Within DFT (PBEsol), Co$_{Ge}$ in scheelite HfGeO$_4$ (1 in 8) is found to have a net spin magnetization integrated over the cell of 5 μB and a maximum spin magnetic moment on a single atom of 2.977 μB.
Cd$_{Na}$ in Na$_2$Ba$_2$UO$_2$S$_4$ in P-1 (16.7% Cd) was studied in DFT (PBEsol), where its net spin magnetization integrated over the cell equals 1 μB and its maximum spin magnetic moment on a single atom equals 0.435 μB.
As substituting for Zn in ZnWO4 in P2/c (1 in 4) was studied in DFT (r2SCAN), where its net spin magnetization integrated over the cell equals 1 μB and its maximum spin magnetic moment on a single atom equals 0.227 μB.
B$_{Si}$ (site 4 of 5) in Ti$_3$Si$_5$C$_8$ in Pm (1 in 10) was studied in MS1, where its net spin magnetization integrated over the cell equals 0.999 μB and its maximum spin magnetic moment on a single atom equals 0.316 μB.
Si substituting for Bi in LaBiAl2O6 in Imm2 (1 in 4) was studied in BEEF-vdW, where its net spin magnetization integrated over the cell equals 0.999 μB.
Within r2SCAN+rVV10, Nb$_{Ge}$ in LiNbO3-type ZnGeO$_3$ (1 in 8) is found to have a net spin magnetization integrated over the cell of 0.926 μB and a maximum spin magnetic moment on a single atom of 0.481 μB.
Within DFT (r2SCAN), V$_{O}^{0}$ (site 3 of 3) in double perovskite NaLa$_2$IrO$_6$ (40-atom cell) is found to have a net spin magnetization integrated over the cell of 6 μB and a maximum spin magnetic moment on a single atom of 0.880 μB.
Within DFT (LDA), V$_{P}^{0}$ in Ba$_2$AuP in R-3m (28-atom cell) (remark: doubtful: the moment doesn't fit the electron count, so bands are partly filled on this k-mesh) is found to have a net spin magnetization integrated over the cell of 0.774 μB and a maximum spin magnetic moment on a single atom of 0.007 μB.
Within optB88-vdW, Ag$_{Si}$ in β-Lu$_2$Si$_2$O$_7$ (1 in 6) is found to have a net spin magnetization integrated over the cell of 1 μB and a maximum spin magnetic moment on a single atom of 0.586 μB.
A neutral Ga vacancy (site 1 of 3) in Sc2In3Ga3N8 in Cm (32-atom cell) was studied in r2SCAN+rVV10 (remark: doubtful: the cell, or its vacuum, may be too small for this result), where its net spin magnetization integrated over the cell equals 1 μB and its maximum spin magnetic moment on a single atom equals 0.275 μB.
Within MVS, a neutral Mg vacancy in Li2MgSi in F-43m (64-atom cell) (remark: doubtful: the moment doesn't fit the electron count, so bands are partly filled on this k-mesh) is found to have a net spin magnetization integrated over the cell of 1.75 μB and a maximum spin magnetic moment on a single atom of 0.044 μB.
Cr$_{Bi}$ in BGO (Bi$_4$Ge$_3$O$_{12}$) (1 in 8) was studied in DFT (PBEsol), where its net spin magnetization integrated over the cell equals 3 μB and its maximum spin magnetic moment on a single atom equals 2.432 μB.
Within DFT (PBEsol), La$_{Gd}$ in GdP$_5$ in P2$_1$/m (1 in 6) (remark: doubtful) is found to have a net spin magnetization integrated over the cell of 34.73 μB and a maximum spin magnetic moment on a single atom of 6.961 μB.
Within DFT (r2SCAN), Ge$_{P}$ (site 3 of 10) in SrSi$_7$P$_{10}$ in P1 (1 in 20) is found to have a net spin magnetization integrated over the cell of 1 μB and a maximum spin magnetic moment on a single atom of 0.246 μB.
Vac$_{Ag}^{0}$ in AgVF$_6$ in R-3 (32-atom cell) was studied in DFT (PBEsol), where its net spin magnetization integrated over the cell equals 1 μB and its maximum spin magnetic moment on a single atom equals 0.241 μB.
Pb substituting for Bi (6-fold site) in ScBi3O6 in P21/c (1 in 12) was studied in optB86b-vdW, where its net spin magnetization integrated over the cell equals 0.953 μB and its maximum spin magnetic moment on a single atom equals 0.192 μB.
V$_{Sn}^{0}$ in BaAgAuSnSe$_4$ in C2 (32-atom cell) was studied in DFT (r2SCAN) (remark: doubtful), where its net spin magnetization integrated over the cell equals 0.000 μB.
Within DFT (r2SCAN), Cu$_{i}^{0}$ in Sr$_5$Cu$_2$O$_8$ in I4/mmm (45-atom cell) is found to have a net spin magnetization integrated over the cell of 1 μB and a maximum spin magnetic moment on a single atom of 0.479 μB.
Within r2SCAN+D3(BJ), I$_{Se}$ (next to 4 Hg) in Hg$_3$Zn$_5$S$_5$Se$_3$ in P3m1 (1 in 9) (remark: doubtful: the moment doesn't fit the electron count, so bands are partly filled on this k-mesh) is found to have a net spin magnetization integrated over the cell of 0.556 μB and a maximum spin magnetic moment on a single atom of 0.030 μB.
V$_{N}^{0}$ (site 3 of 6) in ordered Ga$_{0.5}$Al$_{0.5}$N in Cm (36-atom cell) was studied in DFT (PBEsol) (remark: doubtful: the moment doesn't fit the electron count, so bands are partly filled on this k-mesh), where its net spin magnetization integrated over the cell equals 0.590 μB and its maximum spin magnetic moment on a single atom equals 0.088 μB.
Ag$_{Ru}$ in TbRuGa$_3$ in Pm-3m (1 in 6) was studied in hybrid DFT (HSE06) (remark: doubtful), where its net spin magnetization integrated over the cell equals 36.54 μB.
Within HSE12, a neutral Pd vacancy (site 1 of 5) in CrPd14Ga in P4/mmm (32-atom cell) (remark: doubtful) is found to have a net spin magnetization integrated over the cell of 0.908 μB.
Cu$_{Mg}$ (5-fold site) in Mg$_3$BN$_3$ in P4/mmm (1 in 24) was studied in DFT (r2SCAN) (remark: doubtful), where its net spin magnetization integrated over the cell equals 1 μB.
Be$_{i}^{0}$ in NaLiBe$_2$As$_2$ in P-3m1 (54-atom cell) was studied in DFT (PBEsol) (remark: doubtful), where its net spin magnetization integrated over the cell equals 0.500 μB and its maximum spin magnetic moment on a single atom equals 0.043 μB.